Computed values

Ti3CO2 (Fddd) by RPBE → DFT (RPBE) adsorption energy for H* -0.16 eV, ΔE_ads(OH) at the RPBE level -1.387 eV, energy of adsorption of H minus that of OH using the Hammer–Hansen–Nørskov revised PBE (RPBE) functional 1.23 eV
Ca4RuO6 (R-3c), (11-20) surface by RPBE → DFT (RPBE) adsorption energy for O* 1.64 eV, DFT (RPBE) adsorption energy for Cl* -1.35 eV, oxygen adsorption energy minus chlorine adsorption energy calculated with the RPBE functional 2.98 eV
MnPd2Cd (I4/mmm) by r²SCAN → crystal density 9.93 g/cm³, signed distance to the hull of all other phases (positive above) 34 meV atom⁻¹, cohesive energy 3.59 eV atom⁻¹, N(EF) 0.19 per eV per atom
In2SbP (P-4m2) by r2SCAN+rVV10 → area fraction of {001} facets in the Wulff shape 0.0 %
Zn3Al2S6 (C2) by r²SCAN → ΔHf -1.11 eV atom⁻¹
Tl3V5O14 (P31m) by r²SCAN → crystal density 5.35 g/cm³, signed distance to the hull of all other phases (positive above) -12 meV atom⁻¹, cohesive energy 5.38 eV atom⁻¹
Ag16Sn7MoSe16S8 (Pm) by r2SCAN+rVV10 (remark: the magnetic order is undecided) → net magnetic moment μ 0.04 μ_B/atom
SiAs4Se8 (P-4) by r2SCAN+rVV10 → ΔHf -0.18 eV atom⁻¹